Computed values

formula, space group, case, theory, remark, result
hexagonal cadmium(II) selenide, -, H interstitial defect (H_i), DD-RSH-CAM, a charge may not be stable; a further charge may be stable; this method missed its lab check, highest stable charge 1 e; lowest stable charge -1 e
monoclinic hafnium dioxide, -, "Ni interstitial defect (Ni_i), charge +3, spin 1/2, about C1 symmetry, nucleus: Ni with 4 O at 1.83 Å and 2 Hf at 2.56 to 2.61 Å, part of the defect and with the most spin", PBEsol on HSE06 geometries, -, net spin on the atom (in its Voronoi cell) 0.642 electrons
IGZO (ZnInGaO4), "R3m, #160", "Sn-for-Zn substitution (Sn_Zn), ordered model, q = +2", HSE, its small supercell probably lowers the symmetry, distance from Sn to O (the 3 nearest O) 1.97 Å; stretching force constant between Sn and O (the 3 nearest O) 15.3 eV/Å²; distance from Sn to O (the 4th nearest O) 1.99 Å; stretching force constant between Sn and O (the 4th nearest O) 13.0 eV/Å²; distance from Sn to O (the 5th nearest O) 2.28 Å; stretching force constant between Sn and O (the 5th nearest O) 0.6 eV/Å²
substitutional F on the O site in amorphous Ga-Zn-O (Ga:Zn = 1:1), -, "oxygen site, original nearest neighbors: Ga 1.80 Å, Zn 1.85 Å, Zn 1.96 Å", r²SCAN, a learned potential made the glass; not checked against measurements; one site in one model; includes a lasting rearrangement of the glass, "reaction energy of filling the O vacancy (negative if favourable) (from ½F2, charge 0 when empty and +1 when filled, Fermi level at the conduction band minimum) -3.70 eV; reaction energy of filling the O vacancy (negative if favourable) (from ½F2, charge +2 when empty and +1 when filled, Fermi level at the conduction band minimum) -4.79 eV"
N on O's site in amorphous In-Ga-Zn oxide (In:Ga:Zn = 1:4:1), -, "at an O site originally bonded to Ga at 1.88 Å, Ga at 1.89 Å, Ga at 2.00 Å", HSE, "a learned potential made the glass; not checked against measurements, and a related check on crystals missed; a single hole may be bound too weakly; one site in one model; may include the glass's own relaxation; includes a lasting rearrangement of the glass", effective correlation energy U -0.32 eV
copper dialuminide (CuAl2), "I4/mcm, #140", "H-N interstitial pair, θ phase, 96-atom host supercell", PBEsol on rescaled r2SCAN geometries, "not checked against measurements; only an order of magnitude, with no vibrational entropy", "log10 of the equilibrium pairing constant (the pairs' concentration over the product of the lone atoms', all per host atom, in dilute solution at 100 °C) 2.2; log10 of the equilibrium pairing constant (the pairs' concentration over the product of the lone atoms', all per host atom, in dilute solution at 400 °C) 1.7"
gas-phase electron-impact dissociative ionization e + (SiH3)2O → SiH3⁺ + SiH3O + 2e, -, -, r2SCAN-D4//ωB97X-D3(BJ), not checked against measurements, thermochemical threshold energy at 0 K 13.48 eV
aluminium nitride (AlN), -, "C-for-Al substitution (C_Al), charge 0, spin 1/2, about Cs symmetry, nucleus: N with 1 C at 1.49 Å and 3 Al at 1.94 to 2.00 Å, 1.49 Å from the atom with the most spin, mean of 2 alike", PBEsol on HSE06 geometries, -, isotropic ¹⁴N hyperfine coupling a -1.87 MHz; axial ¹⁴N hyperfine coupling b (A∥ = a + 2b) 2.74 MHz; quadrupole coupling eQVzz/h of ¹⁴N 3.09 MHz; net spin on the atom (in its Voronoi cell) 0.055 electrons
clean ruthenium (0001) surface, -, "reaction [C4H9S]* + AlMe3 → Me* + [C4H9S]AlMe2 (AlMe3 = trimethylaluminium) at a full inhibitor layer of butanethiol (bound by BuSH → C4H9S* + ½ H2; 5.7 per nm²), supercell area 1.57 nm², p_gas = 10 Pa", transition-state theory on r2SCAN+rVV10, "not checked against measurements; from a constrained structure, not a true saddle; the top may be a constrained point on the way into the layer; with estimated vibrations", Arrhenius activation energy of the reaction from the adsorbed state (250 °C) 1.93 eV; log10 of the prefactor of the reaction from the adsorbed state in s⁻¹ (250 °C) 12.1; log10 of the rate constant of the reaction from the adsorbed state in s⁻¹ (250 °C) -6.5; log10 of the reverse rate constant in s⁻¹ (250 °C) 8.5; log10 of the reaction probability per collision (250 °C) -19.2
gaseous WCpH2, -, name: (cyclopentadienyl)dihydridotungsten, ωB97M-V//ωB97X-D3(BJ), a ground state's spin is unsure, electronic energy of the doublet relative to the quartet 0.11 eV
β-Si3N4(0001) with surface densities of 6.0 nm⁻² for NH2 and 6.0 nm⁻² for NH, -, "band of the N-Si stretch of SiH3 bonded to N (mixed with the Si-N stretch of NH bonded to two Si; one mode per cell) at the reacting site after the step N-H* + SiH3(NiPr2) → N-SiH3* + HNiPr2, lateral cell size 1.5 nm²", r2SCAN+rVV10, not checked against measurements; the product may have lower forms, "infrared intensity (per cell, field normal to the surface) 100 km/mol"
an extra Co atom in amorphous SiO2, -, "charge -1, Fermi level at mid-gap, mean over cells' lowest sites", r²SCAN, not checked against measurements; a learned potential made the glass, solution energy (against bulk Co) 4.83 eV; solution energy (against a free Co atom) 0.20 eV
H⁻ production by DEA to gas-phase WHF5 with WF5 as the neutral fragment, -, -, CCSD(T)//ωB97X-D3(BJ), not checked against measurements, thermochemical threshold energy at 0 K 1.27 eV
NiAs-type NiBi, P63/mmc, -, r2SCAN + spin-orbit coupling + Boltzmann transport, the same calculation in r2SCAN missed its lab check, phonon-limited resistivity at 373 K (along a) 15.9 μΩ cm; phonon-limited resistivity at 373 K (along c) 21.1 μΩ cm; phonon-limited resistivity at 373 K (averaged over directions) 17.3 μΩ cm
L10 TiAl(111) under a thin melt-quenched Al2O3 layer, -, "layer of 49 atoms per nm², mean of 2 samples, 111 Å² surface cell", r²SCAN, not checked against measurements; a learned potential made the layer, fraction of reflected electrons that keep their in-plane wavevector 0.34; fraction of electrons reflected into another band 0.07
amorphous phase of In-Ga-Zn-O with 1:1:2 cation stoichiometry, -, "In atom (neighbours O at 2.06, 2.08, 2.19 and 2.26 Å; H at 1.81 Å; nearest metal Zn at 2.85 Å; 1.81 Å from the defect) at an O vacancy holding two H (charge +1; as two H on metals; the missing O was bonded to 1 In and 3 Zn; nearest metals Zn at 1.8 Å, Zn at 2.1 Å, In at 2.1 Å, Zn at 2.6 Å and Zn at 3.5 Å)", HSE06 on r2SCAN geometries, a learned potential made the glass; this method's Ga and In couplings were 30 to 70% too small in two measured radicals; the isotropic part lacks core polarization; this form is never the stable one in HSE06, isotropic ¹¹⁵In hyperfine coupling 256 MHz; principal ¹¹⁵In hyperfine value (smallest in size) 222 MHz; principal ¹¹⁵In hyperfine value (middle in size) 227 MHz; principal ¹¹⁵In hyperfine value (largest in size) 319 MHz
aqueous cleavage of the Ge-S bond of Ge(OH)3-SGeH3 (a cluster model of sulfur-passivated germanium) by water, -, "microsolvated by 3 additional waters, in pure water, associative channel", ωB97M-V/SMD//B3LYP-D4, this method missed its lab check, "Gibbs energy barrier at 25 °C (largest rise from the reactants or any minimum reached first) 90.3 kJ/mol; log10 of the Eyring rate per bond in s⁻¹ (25 °C, in pure water) -3.0"
gas-phase dissociative electron attachment e⁻ + AlMeI → AlI + CH3⁻, -, -, r2SCAN-D4//ωB97X-D3(BJ), not checked against measurements, thermochemical threshold energy at 0 K 1.78 eV
low quartz (silicon dioxide), -, Pd interstitial defect (Pd_i), r2SCAN with HSE06 band edges, a lower state may be missing, zero phonon line (hole capture at charge 0) 4.25 eV; relaxation energy (hole capture at charge 0) 1.63 eV; mean phonon energy (hole capture at charge 0) 60 meV; lower bound on the Huang Rhys factor (hole capture at charge 0) 27.1; classical barrier to nonradiative capture (hole capture at charge 0) 1.06 eV; emission width at 300 K (hole capture at charge 0) 0.81 eV
clean NiAl(110) slab, -, "Mg atom (bonded to 5 C, and to 2 Ni and Al of the surface) of intact adsorbed MgCp2, surface coverage 1.08 nm⁻²", r2SCAN+rVV10, "partly dissociated, with a bond stretched by over 18%", shortest bond length Mg-C 2.36 Å; longest bond length Mg-C 2.44 Å; shortest bond length Mg-Ni (to the surface) 2.65 Å; longest bond length Mg-Ni (to the surface) 2.87 Å; bond length Mg-Al (to the surface) 2.93 Å; height above the adsorbate-free surface's top heavy atom 2.2 Å
unsupported (011) nanosheet comprising 7 cationic layers of orthorhombic Pca21-Hf0.5Zr0.5O2, -, "polar axis: c, ordering: alternate Hf and Zr planes, adsorbates: none", r2SCAN+rVV10, not checked against measurements; it may have no barrier to the lower form; only metastable, effective coordination number in cation layer 7 (counted from the polarization's positive face) 5.2
isolated O⁰–Ga⁰ atom pair, -, lowest-energy electronic solution found, scalar-relativistic r2SCAN, -, energy of the next electron configuration found above the lowest (0.7 Å apart) 0.29 eV; energy of the next electron configuration found above the lowest (0.8 Å apart) 0.39 eV
reaction Mo((CH3)3CN)2(N(CH3)2)2* + H* → Mo((CH3)3CN)2(N(CH3)2)* + HN(CH3)2* on Mo/N-terminated β-Mo2N(001), -, -, harmonic transition-state theory on optB88-vdW//rev-vdW-DF2, "the same calculation in rev-vdW-DF2 missed its lab check on barriers; the program warned about an electronic state; the saddle is only one stage's, and another may be higher; DFT didn't follow the whole path", "log10 of the forward rate constant in s⁻¹ (200 °C, per site at unit coverages) -5.4; log10 of the forward rate constant in s⁻¹ (300 °C, per site at unit coverages) -2.1; log10 of the forward rate constant in s⁻¹ (400 °C, per site at unit coverages) 0.2; log10 of the backward rate constant in s⁻¹ (300 °C, per site at unit coverages) -2.6"
"silicon oxycarbide (amorphous, 9 at% C, 0 at% H, model formula Si42C10O64)", -, "reaction Si-O + HCl → Si-Cl + H-O of one molecule with one Si-O bond, arithmetic mean across 3 typical bonds", r2SCAN on r2SCAN+rVV10 geometries, "barely checked against measurements; the glass is a bond-switching model; probably about 0.2 eV too low, to judge by coupled cluster on molecules; at some sites the attacked bond doesn't fully break", transition-state energy (relative to the free gas and the empty glass) 1.98 eV; activation barrier (from the molecule's lowest state beside the bond) 1.71 eV